DFT results

Task: estimate the r2SCAN+rVV10 result for a Zn atom (bonded to 3 O of the surface) of the adsorbed product of the step O-H* + O-ZnEt* → (O)2Zn* + C2H6 (earlier: ZnEt2 binds at O-H and loses Et as C2H6) on amorphous InGaZnO4 with a surface OH density of 6.9 nm⁻² (adsorbed at a surface density of 0.86 × 10¹⁴ per cm²) (remark: one small patch, and a learned potential made the glass; the surface is metastable, as it has a lower form; the product may have lower forms).
Answer: shortest Zn(adsorbate)–O(surface) bond length 1.86 angstrom, max. Zn-O bond length (adsorbate-substrate) 2.00 angstrom and vertical position with respect to the top non-H surface atom prior to adsorption -1.0 angstrom